DFT results

formula; symmetry; case; theory; formation energy [eV]
AsIn2P; P-4m2; neutral arsenic vacancy (V_{As}), 32-atom cell, from the pure elements; PET-OMat-S (machine-learned potential); 2.15
O16Sr2Zr7; R-3; neutral interstitial hydrogen atom (H_{i}), 25-atom cell, from the pure elements; MACE-MPA-0 (machine-learned potential); 0.62